Simulation summary

substrate-free (-201) film of beta-Ga2O3 (C2/m) made up of 4 cationic layers, indices based on a 12.2 × 3.0 × 5.8 Å unit cell, bare surfaces by one-shot HSE06 on r²SCAN+rVV10 orbitals and geometries (remark: not checked against measurements) => surface energy σ (mean of both faces) 1.0 J m⁻²
freestanding (001)-oriented antipolar Pbca HfO2 thin film with a thickness of 6 cation layers, hkl for a 10.0 × 5.2 × 5.0 Å cell, ε_biax = +1.5%, bare by PBEsol on r²SCAN+rVV10 geometries (remark: not checked against measurements; it may have no barrier to the lower form; only metastable) => surface energy σ (mean of both faces, relative to the equally strained crystal) 1.8 J m⁻², ΔE vs. unstrained bulk m-phase (P21/c) 572.1 meV per cation, absolute electrostatic potential energy difference between the vacuum regions on either side of the slab 0.00 eV
cobalt (Co) (space group P6_3/mmc), (3-1-20) face, vicinal, unreconstructed, terrace plane: (10-10), terrace termination: short d12, edge termination: 2nd lowest PBEsol energy, min. CN: 5 (Co) by LDA on rescaled PBEsol geometries (remark: not checked against measurements) => surface energy σ 3.5 J m⁻²; vs observed: Co (Fm-3m): mean surface energy = 2.282 J/m² (high temperature, near melting point)
(001)-cut slab of θ-Al2O3 (C2/m) with 6 cationic layers and vacuum on both sides, indexed to lattice parameters 11.8, 2.9 and 5.6 Å, clean slab with relaxed in-plane lattice vectors, areas of the bulk-truncated slab by r²SCAN on r²SCAN+rVV10 geometries (remark: not checked against measurements) => surface energy σ (mean of both faces) 2.0 J m⁻²
TiN (space group Fm-3m), (7 11 9) surface, unreconstructed, vicinal to N-ended (111), lowest-energy edge termination in PBEsol at midway chemical potentials, whose least coordinated atom is N with 3 neighbours, with 1 fewer N atom per period than the crystal and its terraces would have by LDA on rescaled PBEsol geometries (remark: not checked against measurements) => surface energy σ (chemical potentials midway between the pure elements' limits) 3.7 J m⁻²
a free-standing (110) film of 4 cation layers cut from α-PbO2-type (Pbcn) GeO2, indexed on a 4.3 × 5.3 × 4.8 Å cell, with 2 HF taken up on each face per 33 Å² cell by r²SCAN+rVV10 (remark: not checked against measurements) => surface energy σ (mean of both faces, relative to the crystal and free HF at 0 K) -0.5 J m⁻², excess energy over bulk rutile (space group P42/mnm) and isolated HF at 0 K -32.1 meV per cation, total energy of the uncleaved crystal relative to that of bulk rutile (space group P42/mnm) 99.7 meV per cation, [E(slab + n HF) − E(bare slab) − n E(HF)]/n -2.266 eV
I41/amd TiO2 (anatase) as a freestanding (101) slab 4 cation layers thick, 2×1 surface cell, 39 Å², top and bottom faces each with 1 substitutions of 2 Cl for one O by LDA on r²SCAN+rVV10 geometries (remark: not checked against measurements) => surface energy σ (mean of both faces, relative to the crystal and free HCl and H2O at 0 K) 0.4 J m⁻², surface reaction energy for HCl on the bare film, per O swapped for 2 Cl with H2O eliminated (negative if downhill) -1.002 eV, absolute electrostatic potential energy difference between the vacuum regions on either side of the slab 0.00 eV